Within r²SCAN, without spin-orbit coupling, at 300 K, Ag$_2$AlBS$_4$ (space group I-4) is found to have a density-of-states mass of the electrons of 0.26 mₑ and a density-of-states mass of the holes of 2.76 mₑ.